O/diamond(100), coverage 4.0 O nm⁻², adsorbed on the clean 2×1 reconstruction with symmetric dimers, reaction 1/2 O2(g) → O(surface), periodic surface cell, 1.01 nm² in area by r2SCAN+rVV10 (remark: this method missed its lab check on metals; a rebuilt layer, which a real surface needn't reach; its electronic state is in doubt; r2SCAN+rVV10's magnetism here may be an artefact) -> mean ΔE_rxn from zero up to this coverage -2.91 eV, mean reaction energy between 1.0 nm⁻² and this coverage -3.13 eV
GaP (F-43m), interstitial Li at the intrinsic stacking fault on (111), charge +1 by r2SCAN (VASP) (remark: not checked against measurements; uncertain by about 0.005 eV from the potential step across the fault) -> minimum segregation energy over sites in the planar fault, for the side of the polar fault on which the defect has the lower energy, negative if bound to the fault -0.005 eV, dopant segregation energy at the most favorable site near the fault, taken from the side of the polar fault with the lower dopant energy, negative values meaning segregation is favored -0.011 eV
clean TiN(100) slab versus an a-Si₃N₄ slab with mixed termination (4.3 NH₂ + 4.3 NH per nm²), initial uptake of Si2Cl6 with no inhibitor, precursor pressure at the surface 10 Pa by transition-state theory on r2SCAN+rVV10 (no better than guessing on published processes) (remark: this method missed its lab check on sticking probabilities; first steps on ideal surfaces, not a film's selectivity; one patch of a glass that a learned potential made; the slab has a lower form; this approach missed its lab check on selectivity; uptake on TiN(100) may be too high) -> decimal log of the ratio of uptake rates on TiN(100) and on Si₃N₄ at 250 °C 1.7, decimal log of the ratio of uptake rates on TiN(100) and on Si₃N₄ at 400 °C 2.7, decimal log of the ratio of uptake rates on TiN(100) and on Si₃N₄ at 550 °C 3.4
As-site-doped GaAs (F-43m) with 3.4×10²⁰ N atoms per cm³ (1.56% of that sublattice), periodic neutral impurities, r2SCAN lattice of the undoped host, spin-orbit coupling neglected by LAK on r2SCAN geometries (remark: not checked against measurements) -> free carriers per dopant in the host bands 0.00
CH₃Cl adsorbed on the Ni/Si-terminated NiSi(111) surface by RPBE//rev-vdW-DF2 (remark: the same calculation in rev-vdW-DF2 missed its lab check) -> binding energy to the surface (negative if bound) 0.12 eV, formation energy relative to CH₄(g), HCl(g) and H₂(g) 1.06 eV
SiMe3(NEt2) adsorbed on amorphous Al2O3 with 7.2 OH per nm², undissociated, 0.90 molecules/nm² by rev-vdW-DF2//r2SCAN+rVV10 (remark: not checked against measurements; one small patch, and a learned potential made the glass; the surface is metastable, as it has a lower form) -> ΔE_ads (negative means binding) -1.00 eV
bixbyite indium oxide (Ia3̄, #206), missing indium atom, In site with 6 O ligands, mean bond length 2.19 Å, net spin moment 2 μB when the charge is +1 and 1 μB when it is 0 by DD-r2SCAN (remark: the same atoms are lower as another defect) -> donor level (+/0) above E_v 1.41 eV, donor level (+/0) below E_c 2.11 eV
anatase TiO2 with 1 La for Ti and 1 F for O in 8 formula units, lowest arrangement found, stress-free, space group Cm, the ideal anatase cell's axes a ≤ b by r2SCAN+rVV10 (remark: not checked against measurements; functionals give different space groups; the cell is polar, so this may be a frozen ferroelectric's response; includes local shifts around the defects) -> P_ion (formal charges) 7.1 μC/cm²
Ru (0001), bare, reaction TiCl4 → TiCl4* (between the inhibitors) at a full inhibitor layer of butanethiol (bound by BuSH → C4H9S* + ½ H2; 5.7 per nm²), less one molecule per cell,, A = 1.57 nm², P = 10 Pa by transition-state theory on rev-vdW-DF2//r2SCAN+rVV10 (remark: not checked against measurements; each molecule is taken to wait as the bound ion; from a constrained structure, not a true saddle; the adsorbed precursor is ionized, so this holds only at about one per cell; the inhibitors move aside, over an unknown barrier; the top may be a constrained point on the way into the layer; with estimated vibrations) -> Arrhenius activation energy at 250 °C, relative to the adsorbed state 0.87 eV, decadic logarithm of the rate coefficient in s⁻¹ for reaction out of the adsorbed state at 250 °C 3.6
hexagonal hafnium (P6₃/mmc, #194), tungsten diffusion via vacancies, substitutional on the Hf site, paired with V_Hf by PBEsol on r2SCAN geometries (remark: the same calculation in r2SCAN missed its lab check on differences between solutes) -> E_a for diffusion, equilibrium c_v 3.07 eV, E_a for diffusion at constant c_v 0.71 eV
clean, distorted cubic TaN(100) surface, N atom (in N2; bonded to N, and to Ta of the surface) of reacted N2O (split into N2 (on Ta) and O (on Ta)), surface concentration Γ = 0.65 nm⁻² by RPBE ΔSCF on r2SCAN+rVV10 geometries (remark: its lab check passed, but had no case like this; the thin slab distorts; the surface is metastable, as it has a lower form; the slab is probably too thin, so it may be 0.4 eV off; other products may be lower) -> Fermi-referenced N 1s XPS binding energy calibrated to a single measured peak 399.98 eV, N 1s chemical shift referenced to the substrate's own N 1s line 1.53 eV
antipolar Pbca phase of ZrO₂ with Al substituted on 18.8% of the cation sites and 4.69% of the O sites vacant for charge compensation, relaxed lattice parameters and positions (zero stress), one Zr₂₆Al₆O₆₁ SQS, no configurational averaging by r2SCAN+rVV10 (remark: not checked against measurements) -> smallest pseudocubic lattice constant 4.999 angstrom, intermediate edge length of the pseudocubic cell 5.036 angstrom, pseudocubic long-axis length 5.164 angstrom